* a free-standing (101) film of 8 cation layers cut from polar orthorhombic (Pca21) HfO2, polar axis c, at +1.5% biaxial strain, bare: HSE06 on r2SCAN+rVV10 geometries (remark: not checked against measurements) ΔE$_{bulk}$ of the parent crystal at the same strain vs. the strain-free m-phase (P21/c) 88.0 meV per cation
* a free-standing (001) film of 6 cation layers cut from polar orthorhombic (Pca21) Hf0.5Zr0.5O2, polar axis c, Hf and Zr in alternate planes, at -3% biaxial strain, bare, faces named by its polarization as cut: r2SCAN on r2SCAN+rVV10 geometries (remark: not checked against measurements) ΔE$_{bulk}$ of the parent crystal at the same strain vs. the strain-free m-phase (P21/c) 165.9 meV per cation
* free-standing cubic (P-43m) ZrO$_2$(111) slab with 5 cation layers, at +1.5% biaxial strain, bare, held to its symmetry: LDA on r2SCAN+rVV10 geometries (remark: not checked against measurements) ΔE$_{bulk}$ of the parent crystal at the same strain vs. the strain-free m-phase (P21/c) 95.3 meV per cation